## In3Ru2Ti3 in P-62m, no. 189
DFT-HSE06 results
remark: doubtful: it includes the strain energy of another functional's geometry
formation energy from the elements: -0.44 eV/atom